DFT results

| Compound | Space group | Functional | Result |
|---|---|---|---|
| triclinic C₁₆H₁₄N₂O₂S | P1̄ | r²SCAN+rVV10 | electrons per atom (filled shells, N 2p) 3.6; band centre from the valence band top (filled shells, N 2p) -3.58 eV; electrons per atom (filled shells, S 3p) 3.9; band centre from the valence band top (filled shells, S 3p) -2.71 eV |
| monoclinic ordered Rb₁.₅Na₀.₅CeS₃ | C2/m | r²SCAN+rVV10 | distance to the next valence band 0.00 eV |
| Nb14WFe | P4/mmm | DFT-r2SCAN | nearest neighbours (Nb–Fe) 2.81 Å; nearest neighbours (Nb–Nb) 2.81 Å; nearest neighbours (Nb–W) 2.81 Å |
| monoclinic RhBa₆P₂Cl₃ | C2/m | DFT-HSE06 | calculated least direct gap 2.03 eV; calculated band gap with spin-orbit coupling 2.00 eV |
| tetragonal InHf₂ScC | P4/mmm | DFT-r2SCAN | formation energy -0.65 eV/atom |
| monoclinic TiLiCl₄ | P2/m | r²SCAN+U+rVV10 | mean spins with what they induce (Ti) 1 μB |
| orthorhombic Al₁₀Co₂Sc | Cmcm | DFT-r2SCAN | nearest neighbours (Co–Al) 2.47 Å; nearest neighbours (Al–Al) 2.57 Å; nearest neighbours (Sc–Al) 3.02 Å |
| orthorhombic Ag₃Sr₂ | Cmcm | DFT-r2SCAN | calculated band gap 0.00 eV |